Computed values

| crystal | space group | case | theory | net spin magnetization summed over all In sites [electrons] | net spin magnetization summed over all Mg sites [electrons] | net spin magnetization summed over all O sites [electrons] |
|---|---|---|---|---|---|---|
| bixbyite In2O3 | Ia-3 | Mg on In's site next to a vacancy of In, charge -1, spin 1/2, on the In site with 6 O at a mean 2.18 Å and the In site with 6 O at a mean 2.19 Å, about C1 symmetry | PBEsol on HSE06 geometries | 0.00 | 0.00 | 1.00 |